Simulation summary

silver arsenide (Pmm2), -1% biaxial strain in the (001) plane / SCAN / density of states within about 0.2 eV of the Fermi energy 0.298 states/eV per atom / average Fermi velocity 7.863 10⁵ m/s
IrCoNiSi6 (I4mm) / r2SCAN / density of states within about 0.2 eV of the Fermi energy 0.286 states/eV per atom
cubic barium plumbate (Pm-3m) / LDA (remark: doubtful) / density of states within about 0.2 eV of the Fermi energy 0.145 states/eV per atom
copper monoselenide (P63/mmc) / r2SCAN / density of states within about 0.2 eV of the Fermi energy 0.595 states/eV per atom / average Fermi velocity 5.667 10⁵ m/s
L12 Pt3Pb (Pm-3m) / PBE / density of states within about 0.2 eV of the Fermi energy 0.279 states/eV per atom / average Fermi velocity 3.053 10⁵ m/s / VRH shear modulus G 46.66 GPa / polycrystalline Young's modulus (Hill) 128.4 GPa / elastic tensor component C11 219.5 GPa / elastic tensor component C12 150.2 GPa
ZrTa3Si4 (Pmm2) / r2SCAN / density of states within about 0.2 eV of the Fermi energy 0.392 states/eV per atom
VCrH (Cm) / WC / density of states within about 0.2 eV of the Fermi energy 0.602 states/eV per atom / average Fermi velocity 2.816 10⁵ m/s
tetragonal dimolybdenum nitride, +2% biaxial strain in the (001) plane, other dimensions held / PBEsol / density of states within about 0.2 eV of the Fermi energy 0.723 states/eV per atom / E(ε) − E(0) 21.38 meV atom⁻¹ / mean in-plane stress (negative in compression) 13.94 GPa